With ωB97M-V//r²SCAN+rVV10, we obtain for CF₂ adsorbate on a hydroxylated monoclinic HfO₂(001) surface with a bridging OH coverage of 7.6 per nm² (coverage 0.95 per nm², reacted: split into CF (on Hf and O) and F (on Hf), 1 C-F bond opened) (remark: not checked against measurements; other products may be lower) an energy change on reactive adsorption of the gas-phase molecule (negative if exothermic) of -2.88 eV.
With PBE0-D3(BJ), we obtain for the gas-phase reaction SiMe2Cl2 + HF → SiMe2FCl + HCl a reaction enthalpy at 298 K of -37.7 kJ mol⁻¹ and a ΔS_rxn at 298 K and 1 bar of 8 J/(mol K).